Calculated properties

Within LDA, the (11-20) surface of Ga4AlP5 (R3m) (3.8 Å film) is found to have a surface energy per unit area of 0.82 J/m2. Within r²SCAN, NiAg₂Cu₂Al₅ (Cm) (remark: doubtful: it includes the strain energy of another functional's geometry) is found to have a ΔH_f of -0.20 eV/atom. An atomically thin sheet of BiSbSeTe₂ (R3m) (number of layers: 1) was studied in PBEsol+D3 (remark: doubtful), where its electron affinity (EA) equals 4.52 eV. Hf substituting for In (next to 3 As and 1 P) in InGaPAs (Cm) (12.5% Hf) was studied in HSE (remark: doubtful: the moment doesn't fit the electron count, so bands are partly filled on this k-mesh), where its computed largest gap near E_F equals 1.545 eV, its computed E_LUMO − E_HOMO equals 0.000 eV, its net spin magnetic moment per cell equals 0.500 μB and its max. atomic spin moment m_s equals 0.163 μB. Within MACE-MPA-0 (machine-learned potential), MgHg3S4 (P3m1) is found to have a G_Hill of 14.50 GPa, a Young's modulus (Voigt–Reuss–Hill average) of 39.56 GPa, a stiffness matrix element C11 of 70.71 GPa, a stiffness matrix element C12 of 43.10 GPa, a stiffness matrix element C13 of 33.00 GPa and a stiffness matrix element C33 of 77.53 GPa. Within GGA-PBE, a (010) film of Cd2SnO4 (about 10 Å thick, with Zn for the outermost Cd) is found to have an ionization potential (IP) of 6.79 eV. The point defect S_Sb[0] (3-fold site) in Sb₂STe₂ (R3m) (relative to the pure elements, supercell of 35 atoms) was studied in vdW-DF-cx (remark: doubtful: it includes the strain energy of another functional's geometry), where its ΔE_f equals 1.68 eV. Within rev-vdW-DF2, an atomically thin sheet of GeSb₂Se₂Te₂ (R3m) (number of layers: 1) (remark: doubtful) is found to have an electron affinity (EA) of 4.28 eV.